Simulation summary

Calculations on Pt₂Cu₃Zn₈ [C2/m] with DFT-r2SCAN yield a DOS at EF with SOC of 0.29 per eV per atom and a cohesive energy with SOC of 2.79 eV/atom. With DFT-r2SCAN, we obtain for Ti₂CrPt₉ [P4/mmm] a DOS at EF with SOC of 0.69 per eV per atom and a cohesive energy with SOC of 5.65 eV/atom. Calculations on Na₃PuTi₂S₆ [C2/m] with DFT-r2SCAN yield a DOS at EF with SOC of 0.11 per eV per atom. With DFT-r2SCAN, we obtain for Sc₃Ir₇B₂ [Cmmm] a DOS at EF with SOC of 0.48 per eV per atom and a cohesive energy with SOC of 6.50 eV/atom. With DFT-r2SCAN, we obtain for Sr₃ZnSn₃ [C2/m] a DOS at EF with SOC of 0.18 per eV per atom. With DFT-r2SCAN, we obtain for SrCuAuSi₂ [I4̄m2] a DOS at EF with SOC of 0.30 per eV per atom. Calculations on ScPd2Sn2 [Pmmn] with DFT-r2SCAN yield a DOS at EF with SOC of 0.33 per eV per atom. With DFT-r2SCAN, we obtain for Co₄Ni₈Pt [C2/m] a DOS at EF with SOC of 0.97 per eV per atom and a cohesive energy with SOC of 4.64 eV/atom. With DFT-r2SCAN, we obtain for LuIrH₃ [Cmcm] a DOS at EF with SOC of 0.08 per eV per atom and a cohesive energy with SOC of 4.21 eV/atom. With r²SCAN+rVV10, we obtain for Nb₂PtSe₂S₄ [C2/m] a DOS at EF with SOC of 0.13 per eV per atom. With DFT-r2SCAN, we obtain for Pd₅Bi [Cmmm] a DOS at EF with SOC of 0.58 per eV per atom. With DFT-r2SCAN, we obtain for La₃Pt₂Ga₃ [P6̄2m] a DOS at EF with SOC of 0.69 per eV per atom. Calculations on LaMgSn₆ [P4/mmm] with DFT-r2SCAN yield a DOS at EF with SOC of 0.47 per eV per atom. With DFT-r2SCAN, we obtain for Ba4Au3In [Pmm2] a DOS at EF with SOC of 0.64 per eV per atom. Calculations on AcRhSbO [P4/nmm] with DFT-r2SCAN yield a DOS at EF with SOC of 0.34 per eV per atom. With DFT-r2SCAN, we obtain for Hf₂ZnGa₃ [Cmmm] a DOS at EF with SOC of 0.36 per eV per atom.